Task: estimate the PBE+D3(BJ) result for Na4Li2CdBr8 [I4/mmm] (remark: doubtful: it includes the strain energy of another functional's geometry).
Answer: alloy formation enthalpy from the Fm-3m parent compounds Na6CdBr8 and Li6CdBr8 20.15 meV per atom